Computed values

When a Ga atom (bonded to 4 O; 3.26 Å from the defect) at an O vacancy holding two H (charge +2; as one H on metal and a hydroxyl; the missing O was bonded to 2 Ga and 2 Zn; nearest metals Ga at 1.7 Å, Ga at 2.3 Å, Zn at 2.4 Å, Zn at 2.5 Å and Ga at 3.5 Å) in amorphous Ga-Zn oxide (Ga:Zn = 2:1) is calculated with r2SCAN (remark: such values missed their lab check; a learned potential made the glass), the C_Q (e²qQ/h) of ⁷¹Ga is -8.7 MHz and the electric field gradient asymmetry parameter is 0.58.

We ran LAK on r2SCAN geometries on a Ga atom (bonded to 4 O; 3.08 Å from the defect) at an O vacancy (charge +2; the missing O was bonded to 4 Ga; nearest metals Ga at 2.1 Å, Ga at 2.3 Å, Ga at 2.4 Å, Ga at 2.7 Å and Ga at 3.1 Å) in amorphous indium-gallium oxide (1:5 In:Ga) (remark: such values missed their lab check; a learned potential made the glass; includes a lasting rearrangement of the glass) and found that its C_Q (e²qQ/h) of ⁷¹Ga is 17.0 MHz.

We ran LAK on r2SCAN geometries on a Ga atom (bonded to 5 O; 3.97 Å from the defect) at interstitial H (charge -1; as H on metal; nearest metals Zn at 1.6 Å, Zn at 1.8 Å, Zn at 2.9 Å, In at 3.3 Å and Ga at 3.5 Å) in amorphous mixed oxide of indium, gallium and zinc in the atomic proportions 1:2:1 (remark: such values missed their lab check; a learned potential made the glass; usually not the lowest form at this charge; includes a lasting rearrangement of the glass) and found that its C_Q (e²qQ/h) of ⁷¹Ga is -20.4 MHz.

When a Ga atom (bonded to 4 O; 2.45 Å from the defect) at interstitial H (charge -1; as a hydroxyl; nearest metals Ga at 2.4 Å, Ga at 2.5 Å, In at 2.6 Å, Ga at 2.8 Å and In at 3.2 Å) in amorphous mixed oxide of indium, gallium and zinc in the atomic proportions 2:3:1 is calculated with LAK on r2SCAN geometries (remark: such values missed their lab check; a learned potential made the glass; the structure isn't a minimum in HSE06; metals trap two of the electrons, and in HSE06 such forms are almost never as stable as charge +1), the C_Q (e²qQ/h) of ⁷¹Ga is 19.7 MHz.

When a Ga atom (bonded to 4 O; 3.01 Å from the defect) at interstitial H (charge -1; as H on metal; nearest metals Ga at 1.6 Å, Ga at 2.0 Å, Ga at 2.9 Å, Ga at 3.0 Å and In at 3.1 Å) in amorphous indium-gallium oxide (1:2 In:Ga) is calculated with r2SCAN (remark: such values missed their lab check; a learned potential made the glass; usually not the lowest form at this charge), the C_Q (e²qQ/h) of ⁷¹Ga is 12.9 MHz and the electric field gradient asymmetry parameter is 0.09.

We ran HSE06 on r2SCAN geometries on a Ga atom (bonded to 4 O at 1.81 to 1.86 Å) in amorphous In-Ga-Zn oxide (In:Ga:Zn = 1:3:6) (defect-free, quenched sample 7) (remark: such values missed their lab check; a learned potential made the glass) and found that its C_Q (e²qQ/h) of ⁷¹Ga is -13.6 MHz.

When a Ga atom (bonded to 5 O; to 6 O without the defect; 3.35 Å from the defect) at interstitial H (charge -1; as a hydroxyl; nearest metals Ga at 2.4 Å, Ga at 2.5 Å, Ga at 2.6 Å, Ga at 3.0 Å and In at 3.1 Å) in amorphous In-Ga-Zn oxide (In:Ga:Zn = 1:4:1) is calculated with LAK on r2SCAN geometries (remark: such values missed their lab check; a learned potential made the glass; metals trap two of the electrons, and in HSE06 such forms are almost never as stable as charge +1), the C_Q (e²qQ/h) of ⁷¹Ga is 22.8 MHz.

When a Ga atom (bonded to 4 O at 1.80 to 1.90 Å) (the higher in coupling of 2 such) in amorphous Ga-Zn oxide (Ga:Zn = 5:1) (defect-free, quenched sample 3) is calculated with HSE06 on r2SCAN geometries (remark: such values missed their lab check; a learned potential made the glass), the C_Q (e²qQ/h) of ⁷¹Ga is 18.4 MHz.